{"compound": "hexagonal TiSnSe2", "space_group": "P6_3/mmc, no. 194", "method": "r2SCAN meta-GGA", "volume per atom [Å³ per atom]": 23.9}
{"compound": "rhombohedral AgMnIn4S8", "space_group": "R3m, no. 160", "method": "r2SCAN meta-GGA", "volume per atom [Å³ per atom]": 22.2}
{"compound": "orthorhombic CaIrIn3", "space_group": "Pnma, no. 62", "method": "r2SCAN meta-GGA", "volume per atom [Å³ per atom]": 23.5}
{"compound": "tetragonal PdAuAl2", "space_group": "P4/mmm, no. 123", "method": "r2SCAN meta-GGA", "volume per atom [Å³ per atom]": 15.1}
{"compound": "monoclinic Cs3PrY2Se6", "space_group": "C2/m, no. 12", "method": "r²SCAN+rVV10", "volume per atom [Å³ per atom]": 32.9}
{"compound": "orthorhombic CrNiIr", "space_group": "Imm2, no. 44", "method": "r2SCAN meta-GGA", "volume per atom [Å³ per atom]": 12.5}
{"compound": "rhombohedral LaAg3Se3", "space_group": "R-3, no. 148", "method": "r²SCAN+rVV10", "volume per atom [Å³ per atom]": 24.6}
{"compound": "rhombohedral W2Cr3Mn", "space_group": "R-3m, no. 166", "method": "r2SCAN meta-GGA", "volume per atom [Å³ per atom]": 13.0}
{"compound": "trigonal PbCrIO6", "space_group": "P312, no. 149", "method": "r2SCAN meta-GGA", "volume per atom [Å³ per atom]": 13.9}
{"compound": "monoclinic Ca6AgIn5", "space_group": "P2/m, no. 10", "method": "r2SCAN meta-GGA", "volume per atom [Å³ per atom]": 27.8}
{"compound": "orthorhombic Ba3Zn2Sn3", "space_group": "Cmcm, no. 63", "method": "r2SCAN meta-GGA", "volume per atom [Å³ per atom]": 33.7}
{"compound": "tetragonal Zr6NbAu", "space_group": "I4/mmm, no. 139", "method": "r2SCAN meta-GGA", "volume per atom [Å³ per atom]": 21.5}
{"compound": "hexagonal Cu6ZnIn", "space_group": "P-6m2, no. 187", "method": "r2SCAN meta-GGA", "volume per atom [Å³ per atom]": 12.9}
{"compound": "orthorhombic aluminum antimonate (AlSbO4)", "space_group": "Cmmm, no. 65", "method": "r2SCAN meta-GGA", "volume per atom [Å³ per atom]": 10.2}
{"compound": "tetragonal MnPdAu2", "space_group": "I-4m2, no. 119", "method": "r2SCAN meta-GGA", "volume per atom [Å³ per atom]": 16.2}
{"compound": "orthorhombic AuSH", "space_group": "Aem2, no. 39", "method": "r²SCAN+rVV10", "volume per atom [Å³ per atom]": 17.8}
{"compound": "hexagonal Mg3RhCu2In3", "space_group": "P-62m, no. 189", "method": "r2SCAN meta-GGA", "volume per atom [Å³ per atom]": 17.9}
{"compound": "tetragonal CoIn5", "space_group": "I4/mcm, no. 140", "method": "r2SCAN meta-GGA", "volume per atom [Å³ per atom]": 22.1}
{"compound": "K2MgPd3F12", "space_group": "C2/m", "method": "r2SCAN meta-GGA", "volume per atom [Å³ per atom]": 16.7}
{"compound": "cubic InIr4Se8", "space_group": "F-43m, no. 216", "method": "r2SCAN meta-GGA", "volume per atom [Å³ per atom]": 23.1}
{"compound": "NiCuAl2", "space_group": "Fm-3m", "method": "r2SCAN meta-GGA", "volume per atom [Å³ per atom]": 12.2}
{"compound": "tetragonal Ta6WMo", "space_group": "I4/mmm, no. 139", "method": "r2SCAN meta-GGA", "volume per atom [Å³ per atom]": 17.4}
{"compound": "tetragonal CrPd9Au2", "space_group": "P4/mmm, no. 123", "method": "r2SCAN meta-GGA", "volume per atom [Å³ per atom]": 15.3}
{"compound": "SrCa5Mg6", "space_group": "Cmmm", "method": "r2SCAN meta-GGA", "volume per atom [Å³ per atom]": 32.3}